Formula & Space group & System & Method & Remark & Minimum optical phonon frequency ω$_{min}$ at the Γ point (imaginary modes negative) [cm^-1] \\
\hline
antiperovskite Ba3SnO & Pm-3m & +3% uniaxial strain along [001] & PBEsol & - & 37.82 \\
BaSrScRuO$_6$ & F$\bar{4}$3m & - & PBEsol & not the ground state & -48.83 \\